Calculated properties

Calculations on Zr3CrN4 in R-3m with GGA-PBEsol yield a density of states within about 0.2 eV of the Fermi energy of 0.285 states/eV per atom, a spin polarisation of the electronic states near the Fermi level of -21.49 % and a maximum atom-resolved spin moment of 2.009 μB.
Calculations on Zr2CoNiPb2 in P-4m2 with GGA-PBEsol yield a polycrystalline shear wave velocity of 2.219 km s⁻¹ and a Debye temperature (elastic) of 275.0 K.
Calculations on triiron boride in No. 62 (uniaxial strain ε = +0.5% along [001]) with MACE-MPA-0 (machine-learned potential) yield an average volume per atom of 10 Å³/atom.
Calculations on ordered GeS0.2Se0.6Te0.2 in No. 160 (R3m ordered phase, 7% dissimilar pairs) with HSE yield a calculated E_gap of 0.2 eV.
With r²SCAN, we obtain for ScHfSn in No. 129 an E_f of -0.6 eV per atom.
Calculations on MoCu3S4 in No. 215 with LAK yield a magnetic moment per atom of 0.1 μB/atom.
With HSE06+D3, we obtain for VNbO5 in No. 129 a strong-absorption onset (α = 10 μm⁻¹) of 4.299 eV, a R at 589 nm of 13.30 %, a n at 589 nm of 2.148, a k at 589 nm of 0.000, a n at 193 nm of 1.975 and a k at 193 nm of 1.029.
With GGA-PBEsol, we obtain for Ta4Cr3C7 in No. 146 (120-degree spin ordering) a cell parameter a of 8.009 Å, a c-axis lattice parameter of 7.536 Å, a calculated density of 11.47 g/cm^3 and a mean NN distance of 2.045 Å.